| crystal | symmetry | theory | remark | energy of mixing ΔE_mix (reference states: KHO and CsHO, both in space group Cmc21) [meV/atom] |
|---|---|---|---|---|
| CsKH2O2 | P1, No. 1 | LDA | doubtful: it includes the strain energy of another functional's geometry | 27.99 |